Simulation summary

formula & symmetry & case & method & remark & result \\
\hline
(110)-oriented Rh$_{2}$NiGe surface & Fm$\bar{3}$m & 4.2-Å-thick slab & DFT-HSE06 & doubtful: the cells may be in different spin or electronic states, so their differences needn't come from the stated change & density of states within about 0.2 eV of the Fermi level 0.251 states/eV per atom; spin polarisation near the Fermi level 19.37 %; largest spin moment on one atom 1.434 μB \\
Ag$_{2}$In$_{2}$SiS$_{6}$ & Cc & point defect Sb$_{Si}$, sublattice concentration 1/4 & SG4 & doubtful: it includes the strain energy of another functional's geometry & substitution energy 2.92 eV \\
K$_{2}$NbRuO$_{6}$ & Fm$\bar{3}$m & - & DFT-HSE06 & doubtful: the cells may be in different spin or electronic states, so their differences needn't come from the stated change & density of states within about 0.4 eV of the Fermi level 0.448 states/eV per atom \\
Zr$_{4}$Co$_{4}$AlGa & C2/m & - & DFT-r2SCAN & - & density 7.352 g/cm³; mean distance to the nearest neighbour 2.510 Å; lattice constant a 8.541 Å; lattice constant b 5.221 Å; lattice constant c 7.995 Å; β of the conventional cell 117.9 ° \\